Computed values

| Formula | Case | Method | Ionization potential [eV] |
|---|---|---|---|
| TlI | sheet | DFT-LDA | 5.18 |